DFT results

Within DFT-HSE06, Ca₆ZrSe₈ (#225) (pressure: 1 GPa) is found to have a computed band gap Eg of 2.52 eV. Ga₄NP₂As (#8) (under biaxial strain of +2.4% in the (001) plane) was studied in BEEF-vdW, where its lowest optical-branch frequency at the BZ center (negative for an imaginary mode) equals 63.54 cm^-1. CuBi₂F₈ (#12) was studied in DFT-HSE06, where its average volume per atom equals 14.5 Å^3/atom. Within r2SCAN+D4, InGaAlAs3 (P63mc) (remark: doubtful) is found to have an average high-frequency dielectric constant of 10.41 and a mean long-wavelength refractive index of 3.227.